Calculations on a 2D form of ReSSe in P-1 (2L) with HSE06@PBE yield an electron affinity of 3.7 eV.
With r2SCAN, we obtain for the (100) surface of Hf3Ge2 in P4/mbm (7.1 Å film) (remark: doubtful: it includes the strain energy of another functional's geometry) a surface energy of 2.3 J/m2.
Calculations on the point defect Cd_Al (next to 8 Al and 4 Cu) in Al3Cu2 in I4/mmm (1 out of 15) with r2SCAN yield a lattice constant a of 2.767 Å, a lattice constant c of 18.28 Å, a mean distance from the doped site to its 12 nearest neighbours of 2.829 Å and a change in volume per atom of 1.715 %.
With PET-MAD-S 1.6+D3(BJ) (machine-learned potential), we obtain for the (11-20) facet of ordered Cs0.5K0.5Br in R-3m (t_film = 9.9 Å) a surface energy of 0.3 J/m2.
With PBE, we obtain for the (010) facet of ordered Hf0.5Ti0.5Si2 in Amm2 (t_film = 3.6 Å) a density of states within about 0.2 eV of the Fermi level of 1.115 states/eV per atom.
Calculations on Mo3RuSi8 in Cmmm with r2SCAN yield a density of states within about 0.4 eV of the Fermi level of 0.298 states/eV per atom.
Calculations on the point defect H_i (q = 0) in cubic Laves phase Pd2Sr in Fd-3m (supercell of 24 atoms, under palladium-rich conditions) with PBEsol yield a formation energy of -0.2 eV.
With PBEsol, we obtain for As5Ga2In4P in Cm a volume of 26 Å³/atom.
With PET-OMAD-S (machine-learned potential), we obtain for Ta3WN4 in P-6m2 an elastic constant C44 of 176.8 GPa and a Poisson's ratio (Hill average) of 0.261.
Calculations on a 2D form of ordered GaTe0.5Se0.5 in P-3m1 (4L) with PBE+D3(BJ) yield an ionization potential of 4.7 eV.
Calculations on a 2D form of AsMn2PS6 in Cm (1L) with PBE+D2 yield a largest spin moment on one atom of 1.909 μB.
With PBE, we obtain for the (11-20) facet of CoOPdSe in R3m (t_film = 9.5 Å) a surface energy of 0.3 J/m2.
With PBEsol, we obtain for the point defect C_N (next to 3 V and 3 Zr) in N3VZr2 in P-3m1 (1 out of 12) (remark: doubtful) a substitution energy of 1.4 eV.
Calculations on the (001) facet of rock-salt PbTe in Fm-3m (t_film = 12.9 Å) with PBE (remark: doubtful: it includes the strain energy of another functional's geometry) yield a surface energy of 0.1 J/m2.
With rVV10, we obtain for ordered Sn0.25Ge0.75Se0.75Te0.25 in Pm a lattice constant a of 4.530 Å, a lattice constant b of 4.119 Å and a lattice constant c of 11.73 Å.
Calculations on the (001) surface of rock-salt VC in Fm-3m (18.5 Å film) with PBEsol yield a surface energy of 1.5 J/m2. As measured, VC (Fm-3m) has a mean surface energy of 1.35 J/m².
With PBEsol+D3, we obtain for a neutral Ga-on-Se antisite (site 4 of 4) in Ga2SeS in P3m1 (48-atom cell) a computed widest gap near the Fermi level of 0.303 eV and a computed gap between filled and empty levels of 0.000 eV.
With PET-MAD-S 1.6 (machine-learned potential), we obtain for the (11-20) facet of NTiW in P3m1 (t_film = 6.0 Å) a surface energy of 2.9 J/m2.
Calculations on a 2D form of ordered Cd0.5Zn0.5PS3 in C2 (1L) with HSE06 yield an ionization potential of 6.8 eV.
Calculations on the (100) facet of MoNTa in P4/nmm (t_film = 7.7 Å) with r2SCAN (remark: doubtful: it includes the strain energy of another functional's geometry) yield a surface energy of 3.4 J/m2.
With PBEsol, we obtain for Cu2ErY in Fm-3m a lattice constant a of 6.825 Å.
With PET-OMat-S (machine-learned potential), we obtain for the (0001) facet of K3P in P6_3/mmc (t_film = 20.3 Å) a surface energy of 0.2 J/m2.
Calculations on the (010) facet of As3Ga2In in Cmc2_1 (t_film = 3.5 Å) with r2SCAN yield an ionization potential of 5.4 eV.
Calculations on L12 Fe3Ga in Pm-3m with PBE yield a magnetic moment of 1.8 μB/atom.